First-principles data

With optB88-vdW//rev-vdW-DF2, we obtain for O2 dissociation (O2* → 2 O*) on Rh(111) with 1.3 preadsorbed Cp ligands per nm² (1.57 nm² cell) (remark: not checked against measurements) a reaction energy for separately adsorbed reactants and products of -2.59 eV.

Calculations on the reaction Ru(Me-amd)(CO)* → Ru(CO)* + Me-amd* on Al-terminated RuAl(100) (Me-amd: N,N'-dimethylacetamidinate) with r2SCAN+rVV10//rev-vdW-DF2 (remark: this method puts whole depositions too far uphill) yield a reaction energy for separately adsorbed reactants and products of 0.27 eV.

With r2SCAN+rVV10, we obtain for the reaction H* + Cl* → HCl(g) (recombinative desorption) at neighbouring atoms of two dimers in one row (Si-H and Ge-Cl) on Si(001)-(2×1):H surface, apart from the reacting sites (2.36 nm² cell) (remark: not checked against measurements) an overall reaction energy, products separated of 2.68 eV, a reaction energy to the adsorbed products, before desorption of 2.66 eV and an E_des (product) of 0.02 eV.

With RPBE//rev-vdW-DF2, we obtain for the reaction CHCO* → CH* + CO* on Mo(321) (remark: not checked against measurements) a reaction energy for separately adsorbed reactants and products of -0.04 eV.

Calculations on the surface dissociation step AlI3* + * → AlI2* + I* on Al/Rh-terminated RhAl(110) with rev-vdW-DF2 (remark: this method puts whole depositions too far uphill; a pose with a barely broken bond is lower) yield a reaction energy for separately adsorbed reactants and products of -0.28 eV.

With RPBE//rev-vdW-DF2, we obtain for the surface dissociation step CH3CHCH* + * → CH3CCH* + H* on N/Ti-terminated TiN(100) (remark: not checked against measurements) a reaction energy for separately adsorbed reactants and products of 1.54 eV.

Calculations on the surface reaction Al(CH3CH(CH2)CH3)3I(ads) + TiI3(ads) → Al(CH3CH(CH2)CH3)2I(ads) + Ti(CH3CH(CH2)CH3)I3(ads) on Al3Ti(110) with Al termination with RPBE//rev-vdW-DF2 (remark: this method puts whole depositions too far uphill) yield a reaction energy for separately adsorbed reactants and products of 0.23 eV.

With r2SCAN+rVV10//rev-vdW-DF2, we obtain for the reaction cyclo[C(CH2CH2)CH(O)CHCHCHCH]* + O* → cyclo[C(CH2CH)CH(O)CHCHCHCH]* + OH* on Ru(10-11) (remark: not checked against measurements) a reaction energy for separately adsorbed reactants and products of 0.20 eV.

With RPBE//rev-vdW-DF2, we obtain for the surface dissociation step CH3* + * → CH2* + H* on Al/Co-terminated CoAl(110) (remark: not checked against measurements) a reaction energy for separately adsorbed reactants and products of -0.02 eV.

Calculations on the reaction [C6H5O]* + MoO2Cl2 → Cl* + [C6H5O]MoO2Cl at a full inhibitor layer of phenol (bound by phenol + OH* → C6H5O* + H2O; 3.6 per nm²), less one molecule per cell, on amorphous Al2O3 with 7.2 OH/nm² (1.11 nm² cell) with rev-vdW-DF2//r2SCAN+rVV10 (remark: not checked against measurements; one patch of a glass that a learned potential made; the slab has a lower form) yield a ΔE_rxn (separated reactants → adsorbed products) of -0.56 eV and an overall reaction energy, separated reactants to separated products of 0.45 eV.

Calculations on the etch step (*Si)2Si(OH)2 + H2O2(g) → (*Si)Si(OH)3 + *Si(OH) (H2O2 breaking the Si-Si back bond; once the site has reacted with 1 H2O) on Si(111), with one H on each top Si atom (1.15 nm² cell) with ωB97M-V//r2SCAN+rVV10 (remark: not checked against measurements) yield a reaction energy ΔEr from the isolated reactants to the product of -4.79 eV.

With optB88-vdW//rev-vdW-DF2, we obtain for the reaction CH2NH* → CH2N* + H* on Si/Ti-terminated C54-TiSi2(131) (axes a < b < c) (remark: not checked against measurements) a reaction energy for separately adsorbed reactants and products of -0.26 eV.